Computed values

According to transition-state theory on RPBE//r2SCAN+rVV10, the reaction B-O-H* + SiCl4 → B-O-SiCl3* + HCl (next cycle's ligand exchange; following O-H* + BCl3 → O-BCl2* + HCl and then O-BCl2* + H2O → O-BCl(OH)* + HCl and then O-BCl(OH)* + H2O → O-B(OH)2* + HCl; the grafted B is bonded to one O of the surface) on α-cristobalite SiO2(101) with 4.9 single silanols per nm² (1.63 nm² cell) (remark: r2SCAN+rVV10 missed its lab check on barriers) has a log10 of the barrier-crossing rate in s⁻¹ per vacant site from the gas phase at 100 °C and 1 Torr of -18.2, a log10 of the barrier-crossing rate in s⁻¹ per vacant site from the gas phase at 200 °C and 1 Torr of -14.1, a log10 of the barrier-crossing rate in s⁻¹ per vacant site from the gas phase at 300 °C and 1 Torr of -11.5 and a log10 of the barrier-crossing rate in s⁻¹ per vacant site from the gas phase at 400 °C and 1 Torr of -9.6.